First-principles data

[r²SCAN] La2YNi (space group P4mm), Fe substituting for Ni, 1 in 8: substitution energy = 1.59 eV
[HSE] V₄Ni₅ intermetallic (space group No. 139), Co at the Ni position (next to 8 Ni and 4 V), site fraction 1/15: density of states within about 0.4 eV of the Fermi level = 0.746 states/eV per atom
[MACE-MPA-0 (machine-learned potential)] BaPb3Cu4Te8 (space group I4mm): energy of formation = -0.36 eV/atom
[HSE] KAlSiO₄ (space group No. 82), neutral Al monovacancy, simulation box of 28 atoms: theoretical widest gap near the Fermi level = 4.144 eV, theoretical gap between filled and empty levels = 0.561 eV, net spin moment of the cell = 3 μB, largest spin moment on one atom = 0.543 μB
[LDA] potassium titanium niobium oxide (K₃TiNb₂O₉) (space group No. 164), neutral O self-interstitial, simulation box of 30 atoms: density of states within about 0.4 eV of the Fermi level = 0.006 states/eV per atom
[GGA-PBEsol] Pd₆CuGa₅ intermetallic (space group No. 10): density of states within about 0.4 eV of the Fermi level = 0.406 states/eV per atom
[r2SCAN+SOC] Ti₉NbZn₂ intermetallic (space group No. 123), Hf at the Ti position (site 2 of 4), site fraction 1/18: density of states within about 0.4 eV of the Fermi level = 1.214 states/eV per atom
[HSE] rock salt ScS, Zn at the Sc position, dopant: Zn, 12.5%: density of states within about 0.4 eV of the Fermi level = 0.497 states/eV per atom
[GGA-PBEsol] barium strontium sulfide (Ba₂SrS₃) (space group No. 164), (10-10) surface plane, 7.6 Å thin film: electron affinity = 2.58 eV
[r2SCAN+D3(BJ)] Bi₅SbS₃Te₆ (space group No. 8): mean spacing of the layers = 10.23 Å
[r²SCAN] lanthanum rhodium zinc germanide (La₃RhZn₃Ge₂) (space group No. 189): energy of formation = -0.74 eV/atom
[r²SCAN] Pd20Te7 (space group R-3), I substituting for Te (12-fold site), 1 in 14: density of states within about 0.4 eV of the Fermi level = 0.443 states/eV per atom
[SevenNet-0+D3(BJ) (machine-learned potential)] Y4Zr3O12 (space group R-3): elastic constant C44 = 90.29 GPa, Poisson's ratio (Hill average) = 0.265, longitudinal speed of sound in a polycrystal = 6.470 km/s, transverse speed of sound in a polycrystal = 3.658 km/s, elastic Debye temperature = 514.8 K
[TM] BeCu (space group Pm-3m): energy of formation = -0.10 eV/atom
[HSE] KMo2O2Cl7 (space group C2/c): theoretical widest gap near the Fermi level = 2.701 eV, theoretical gap between filled and empty levels = 2.701 eV, largest spin moment on one atom = 0.465 μB
[r²SCAN] LaZn2As2 (space group P-3m1): lattice constant a = 4.293 Å, lattice constant c = 6.896 Å, density = 6.330 g/cm³, mean distance to the nearest neighbour = 2.655 Å, shortest distance between two atoms = 2.539 Å
[Hartree-Fock] rock salt SnTe, Rh at the Sn position, site fraction 1/16 (remark: doubtful): net spin moment of the cell = 1 μB
[HSE] titanium chloride (TiCl₃), nanosheet: largest spin moment on one atom = 0.897 μB
[GGA-PBEsol] CuGeO₃, nanosheet: electron affinity = 6.04 eV
[DD-RSH-CAM] alpha-SrSiO₃: theoretical widest gap near the Fermi level = 8.988 eV, theoretical gap between filled and empty levels = 8.988 eV
[HSE] LiBa₂Sr₂Bi₃O₁₂ (space group No. 69) (remark: doubtful: the cell and its end members may not have kept one structure): energy of mixing from LiBa4Bi3O12 and LiSr4Bi3O12 in the Im-3m structure = 1.405 meV/atom
[GGA-PBEsol] Pt₆Ni₅Al intermetallic (space group No. 12), (100) surface plane, 12.9 Å thin film: work function = 5.38 eV
[HSE] scandium molybdenum oxide (ScMoO₂) (space group No. 166), (10-10) surface plane, 8.7 Å thin film (remark: doubtful: the cells may differ in a second way, such as a distortion that only some of them made, so their differences needn't come from the stated change): density of states within about 0.2 eV of the Fermi level = 0.231 states/eV per atom
[HSE] magnesium manganese oxide (Mg₃MnO₄) (space group No. 47), N at the O position (site 1 of 3), site fraction 1/16: theoretical widest gap near the Fermi level = 3.294 eV, theoretical gap between filled and empty levels = 0.000 eV
[N12-SX] LuHOSe (space group No. 11): theoretical band gap = 3.08 eV
[LDA] platinum tin antimonide (Pt₅SnSb) (space group No. 123), Bi at the Sb position, site fraction 1/4: density of states within about 0.4 eV of the Fermi level = 0.403 states/eV per atom
[GGA-PBEsol] EuPd₃ intermetallic (space group No. 221): energy of formation = -0.57 eV/atom
[r²SCAN] MnRh₂Ga₄ intermetallic (space group No. 123), neutral Rh-on-Ga antisite defect, simulation box of 28 atoms (remark: doubtful): net spin moment of the cell = 1.067 μB
[HSE] scandium niobium silicide (ScNb₂Si₂) (space group No. 127): theoretical band gap = 0.00 eV
[HSE06+D3] NaTaOCl₄ (space group No. 12), nanosheet, 1L: cleavage energy = 0.15 J/m2
[GGA-PBEsol] Ba₃Pd₂Zn₄ intermetallic (space group No. 12): density of states within about 0.2 eV of the Fermi level = 0.634 states/eV per atom, shear modulus (Hill average) = 12.45 GPa, Young's modulus (Hill average) = 33.93 GPa, Poisson's ratio (Hill average) = 0.362, longitudinal speed of sound in a polycrystal = 3.019 km/s, transverse speed of sound in a polycrystal = 1.403 km/s
[HSE] Nb₂Co₃Sn intermetallic, (10-10)-oriented slab, film thickness ~9 Å, plane indexed on the ordered lattice, Ni replacing the outermost Co atoms: work function = 4.27 eV